DFT results

[vdW-DF2] YPtAs [P-6m2]: lowest optical phonon at the zone centre (negative if imaginary) = -60.45 cm⁻¹
[PET-OMat-S (machine-learned potential)] La₄SnSe₂S [I4/mmm]: bulk modulus = 62 GPa
[r2SCAN+SOC] Ca4N2BrI [R-3m]: volume = 21.6 Å³ per atom
[evGW@r2SCAN] Sr2CAs2BrI [Cm]: computed band gap = 2.78 eV
[LDA] Hf₂Mo [I4/mmm], fixed Ti₂Mo cell: density of states within about 0.2 eV of the Fermi level = 1.262 states/eV per atom, mean Fermi velocity = 4.091 10⁵ m/s
[HSE06] ordered Al₀.₅Ga₀.₅Pd [Cmcm]: volume = 14.4 Å³ per atom
[r²SCAN] Lu₂ZnTiO₆ [R-3], fixed La₂ZnTiO₆ cell: static dielectric constant = 43.4
[HSE06] MnFe₂Si [Fm-3m], -0.8% (110) biaxial strain (remark: doubtful): lowest optical phonon at the zone centre (negative if imaginary) = -745.5 cm⁻¹
[r²SCAN] Al₃NPAs [P3m1], uniaxial [1-100] strain of +1%: lattice constant a = 3.686 Å, lattice constant c = 18.16 Å, density = 3.146 g/cm³, mean distance to the nearest neighbour = 2.150 Å, shortest distance from N to its first shell of neighbours = 1.886 Å, longest distance from N to its first shell of neighbours = 1.888 Å
[r²SCAN] Tl₂H₂I₃Br [Fmm2]: volume = 32.8 Å³ per atom
[PBEsol] LaNi₄Al [Cmmm]: computed band gap = 0.00 eV
[rVV10] In₅GaSe₃S₃ [P3m1]: shear modulus (Hill average) = 15.55 GPa, Young's modulus (Hill average) = 39.83 GPa, elastic constant C11 = 69.73 GPa, elastic constant C12 = 22.89 GPa, elastic constant C13 = 15.34 GPa, elastic constant C33 = 38.95 GPa
[HSE06] ordered NbNiGe₀.₅Si₀.₅ [P4mm] (remark: doubtful: it includes the strain energy of another functional's geometry): formation energy = -0.64 eV per atom
[MACE-MPA-0 (machine-learned potential)] TiAgB [Cmcm]: volume = 13.0 Å³ per atom
[r²SCAN] YHf₂N₃ [P-3m1]: lowest optical phonon at the zone centre (negative if imaginary) = 100.7 cm⁻¹
[HISS] Al₂In₂AsBi₃ [Pmm2]: volume = 31.8 Å³ per atom
[PBEsol] Pt3Au6ZnHg2 [Cmm2] (remark: without LO-TO splitting): highest zone-center phonon frequency = 162 cm⁻¹
[r²SCAN] LiTlGeF6 [P312]: volume = 15.4 Å³ per atom
[LDA] Pt₄ZrS₅Se₅ [P3m1] (remark: doubtful: it includes the strain energy of another functional's geometry): formation energy = -0.66 eV per atom
[r2SCAN+D3(BJ)-ATM] Pt₂AgZn [P4/mmm]: formation energy = -0.33 eV per atom
[HSE06] InPbCrF₆ [P3]: computed band gap = 3.28 eV
[HISS] TiTa₃Nb₄ [P4/mmm]: volume = 17.9 Å³ per atom
[SCAN0] Y₂Se₃ (diyttrium triselenide) [C2/m], -1.5% (001) biaxial strain: computed band gap = 2.96 eV
[r²SCAN] Al5P2AsN2 [I-4m2]: volume = 16.1 Å³ per atom